Calculated properties

HSE06 at r2SCAN's lattice predicts that the vacancy–H complex (V_Ga–Hᵢ) in zinc-blende gallium phosphide (trigonal C_3v center, charge q = 0) has a d(H–P) at the defect (64-atom host supercell, 1 k-point) of 1.417 Å.